scalar-relativistic PBE0 run on an isolated pair of neutral Ca and Zn atoms, lowest electronic state found, head-on collision, by centre-of-mass energy (remark: not checked against measurements) finished: apsis of the collision at 1 eV = 2.497 Å, apsis of the collision at 3 eV = 2.065 Å, apsis of the collision at 10 eV = 1.606 Å, apsis of the collision at 30 eV = 1.270 Å, apsis of the collision at 100 eV = 0.967 Å, apsis of the collision at 300 eV = 0.721 Å
ωB97X-D3(BJ) run on saddle point of the gas-phase Rh(CH2CHCH2)3 + (CH3)2NNH2 → Rh(CH3N(CH3)NH)(CH2CHCH2)2 + CH3CHCH2 protolysis step, S = 0 pathway finished: forming H–C bond length = 1.32 Å, forming-bond H-C Mayer BO = 0.64
HSE06 ΔSCF run on Al2O3/cation-terminated In0.5Ga0.5As(001), O atom (bonded to 3 Al at 1.75 to 1.98 Å; 2.6 Å from the defect's centre; 5.8 Å into the amorphous Al2O3 from the interface) at an O vacancy (charge 0; 4.5 Å into the amorphous Al2O3 from the interface) in a stack (remark: atoms' shifts narrowly missed their lab check; one small model of the interface; the alloy is an ordered stand-in) finished: core-level shift (CLS) of O 1s from its mean binding energy inside the pristine (defect-free) amorphous Al2O3 = -0.43 eV
r2SCAN with HSE06 band edges run on Zn2SnO4 in P4122, Bi on Sn's site (remark: such peaks were too low in GaN; this method missed its lab check on levels) finished: Eem (radiative h⁺ capture, initial charge 0) = 1.35 eV
ωB97M-V/SMD//B3LYP-D4 run on breaking of the Si-N bond by F⁻(aq) in silicon nitride modeled as the cluster Si(NHSiH3)2(NH2)-NH2, with 3 extra explicit water molecules and 1 M etchant, via an associative route (remark: this method missed its lab check) finished: Gibbs free energy of the reactant complex relative to the separated reactants at 25 °C = 26.3 kJ mol⁻¹, Gibbs free energy of the first transition state (Si-F bond formation) relative to the separated reactants at 25 °C = 53.8 kJ mol⁻¹, Gibbs free energy of the first intermediate (adduct) relative to the separated reactants at 25 °C = 43.6 kJ mol⁻¹, relative free energy at 25 °C of the adduct formed as the second intermediate, with the sum of the isolated reactants set to zero = 33.2 kJ mol⁻¹, Gibbs free energy of TS3 (Si-N bond cleavage) relative to the separated reactants at 25 °C = 58.9 kJ mol⁻¹, free energy of the product complex with respect to the isolated reactants at 25 °C = -3.4 kJ mol⁻¹
r2SCAN + a Boltzmann size-effect model run on B2 RuSc, J ∥ [001] on (110), single crystal, Fuchs-Sondheimer-type diffuse surfaces with p = 0 (remark: not checked against measurements; its bulk resistivity comes from a calculation that missed its lab check) finished: ρ(295 K) of a square wire, w = h = 5 nm = 14.7 μΩ·cm, ρ(295 K) of a square wire, w = h = 10 nm = 10.7 μΩ·cm, ρ(295 K) of a square wire, w = h = 20 nm = 8.67 μΩ·cm
B3LYP-D4/C-PCM run on fourth transition state in the aqueous cleavage of the Si-O bond of Si(OH)2F-OSi(OH)3 (a cluster model of SiO2) by NH3, 3 further explicit waters, etchant at 1 mol/L, associative path; at this point: Si-O breaks finished: Si–O distance to the leaving group = 2.440 Å, imaginary frequency magnitude = 62 cm-1
r2SCAN + T-matrix and Boltzmann transport run on c-boron nitride, P interstitial, charge +3, defect conc. 1E20 cm-3, w/o free-carrier scattering (remark: this method missed its lab check on dopants that give free carriers; the defect's scattering is probably a little low) finished: average inverse phonon lifetime due to defects at 3 THz = 0.98 ns⁻¹, average inverse phonon lifetime due to defects at 4 THz = 3.5 ns⁻¹, average inverse phonon lifetime due to defects at 6 THz = 25 ns⁻¹, average inverse phonon lifetime due to defects at 8 THz = 150 ns⁻¹, average inverse phonon lifetime due to defects at 12 THz = 310 ns⁻¹, average inverse phonon lifetime due to defects at 16 THz = 220 ns⁻¹